{"compound": "ScAlGa2O6", "space_group": "R3", "method": "r²SCAN", "calculated smallest direct gap [eV]": 4.464}